When Cr₃N₂Pt₂ (P3̄m1, No. 164) is calculated with DFT (PBEsol), the G is 134 GPa and the E is 352 GPa.
We ran DFT (PBEsol) on Co₅Mo₆Si₂ (C2/m, No. 12) and found that its G is 152 GPa and its E is 388 GPa.
When CsHf₈Nb₈Sb₉Si₁₆Te₇ (Cm, No. 8) is calculated with r2SCAN+rVV10, the G is 30 GPa and the E is 74 GPa.
When AgMoO₈TeV (P2/c, No. 13) is calculated with r2SCAN meta-GGA, the G is 22 GPa and the E is 57 GPa.
When B₂Bi₂CaO₇ (Pnma, No. 62) is calculated with r2SCAN+rVV10, the G is 34 GPa and the E is 86 GPa.
We ran r2SCAN meta-GGA on TiMnGe (Pnma) and found that its G is 81 GPa and its E is 199 GPa.
When InLu₂Si₂ (P4/mbm, No. 127) is calculated with r2SCAN meta-GGA, the G is 55 GPa and the E is 135 GPa.
We ran r2SCAN meta-GGA on GeOs₂Ti (Fm3̄m, No. 225) and found that its G is 133 GPa and its E is 344 GPa.
When InGaHf2Se6 (P3m1) is calculated with r2SCAN+rVV10, the G is 22 GPa and the E is 53 GPa.
We ran r2SCAN meta-GGA on Co2OsGe4Te2 (P21/c) and found that its G is 73 GPa and its E is 179 GPa.
We ran r2SCAN meta-GGA on O₂₄P₆Sn₅ (R3, No. 146) and found that its G is 49 GPa and its E is 117 GPa.
When Y3Ni11 (Fm-3m) is calculated with r2SCAN meta-GGA, the G is 57 GPa and the E is 146 GPa.
We ran r2SCAN meta-GGA on Al₂B₄C₄Ta₃Ti₅ (P6₃/mmc, No. 194) and found that its G is 175 GPa and its E is 416 GPa.
When Ga₂O₅Zn₂ (Cmcm, No. 63) is calculated with r2SCAN meta-GGA, the G is 32 GPa and the E is 83 GPa.
When N₁₆Sc₇Ta₈ (R3̄m, No. 166) is calculated with r2SCAN meta-GGA, the G is 140 GPa and the E is 356 GPa.
When corundum-type Mg₄Nb₂O₉ is calculated with r2SCAN+rVV10, the G is 82 GPa and the E is 210 GPa.